First-principles data

- wurtzite Al0.67Sc0.33N with La on 16.7% of the cation sites, (0001) film at +3% biaxial strain, one quasi-random Al24Sc16La8N48 cell, uniform polarization reversal through the layered hexagonal structure: r2SCAN+rVV10 (remark: this method missed its lab check; real films switch at far lower fields) ideal coercive field from the steepest point of the switching energy profile, forward 16.2 MV/cm, theoretical intrinsic coercivity from the steepest slope of the polarization-reversal path, backward 15.9 MV/cm
- polar Pca2₁ phase of ZrO₂ with 3.12 cat.% Sr and compensating vacancies on 1.56% of O sites, (001) film at -1% biaxial strain, one quasi-random Zr31SrO63 cell, uniform polarization reversal with the polar and spacer layers swapping roles: LDA (remark: the same calculation in r2SCAN+rVV10 missed its lab check; real films switch at far lower fields) ideal coercive field from the steepest point of the switching energy profile, forward 8.1 MV/cm, theoretical intrinsic coercivity from the steepest slope of the polarization-reversal path, backward 6.4 MV/cm
- polar Pca2₁ phase of ZrO₂ with 3.12 cat.% Ni and compensating vacancies on 1.56% of O sites, stress-free, one quasi-random Zr31NiO63 cell, uniform polarization reversal through the tetragonal structure: r²SCAN (remark: the same calculation in r2SCAN+rVV10 missed its lab check; probably an upper bound; real films switch at far lower fields) ideal coercive field from the steepest point of the switching energy profile, forward 10.4 MV/cm, theoretical intrinsic coercivity from the steepest slope of the polarization-reversal path, backward 8.3 MV/cm
- Gd-substituted wurtzite Al₀.₇₅Sc₀.₂₅N (4.17% cation-site substitution), stress-free, one quasi-random Al34Sc12Gd2N48 cell, uniform polarization reversal through the layered hexagonal structure: LDA (remark: the same calculation in r2SCAN+rVV10 missed its lab check; real films switch at far lower fields) ideal coercive field from the steepest point of the switching energy profile, forward 14.1 MV/cm, theoretical intrinsic coercivity from the steepest slope of the polarization-reversal path, backward 13.5 MV/cm
- polar orthorhombic (Pca21) HfO2 with W on 12.5% of the cation sites and compensating vacancies on 6.25% of the cation sites, stress-free, one quasi-random Hf26W4O64 cell, uniform polarization reversal with the polar and spacer layers swapping roles: r²SCAN (remark: the same calculation in r2SCAN+rVV10 missed its lab check; real films switch at far lower fields) ideal coercive field from the steepest point of the switching energy profile, forward 12.0 MV/cm, theoretical intrinsic coercivity from the steepest slope of the polarization-reversal path, backward 11.0 MV/cm
- wurtzite ZnO with Be on 50% of the cation sites, stress-free, one quasi-random Zn24Be24O48 cell, uniform polarization reversal through the layered hexagonal structure: r2SCAN+rVV10 (remark: this method missed its lab check; real films switch at far lower fields) ideal coercive field from the steepest point of the switching energy profile, forward 32.3 MV/cm, theoretical intrinsic coercivity from the steepest slope of the polarization-reversal path, backward 32.2 MV/cm
- polar orthorhombic (Pca21) HfO2 with Mg on 3.12% of the cation sites and compensating vacancies on 1.56% of the O sites, (111) film at +1% biaxial strain, one quasi-random Hf31MgO63 cell, uniform polarization reversal with the polar and spacer layers swapping roles: PBEsol (remark: the same calculation in r2SCAN+rVV10 missed its lab check; another path to the same state is lower; real films switch at far lower fields) ideal coercive field from the steepest point of the switching energy profile, forward 14.9 MV/cm, theoretical intrinsic coercivity from the steepest slope of the polarization-reversal path, backward 12.4 MV/cm
- polar Pca2₁ phase of ZrO₂ with 6.25 cat.% Dy and compensating vacancies on 1.56% of O sites, stress-free, one quasi-random Zr30Dy2O63 cell, uniform polarization reversal with the polar and spacer layers swapping roles: r²SCAN (remark: the same calculation in r2SCAN+rVV10 missed its lab check; real films switch at far lower fields) ideal coercive field from the steepest point of the switching energy profile, forward 7.1 MV/cm, theoretical intrinsic coercivity from the steepest slope of the polarization-reversal path, backward 5.5 MV/cm